Within DFT-r2SCAN, ZrTiN in Pmn21 is found to have a ΔE_f of -1.4 eV atom⁻¹.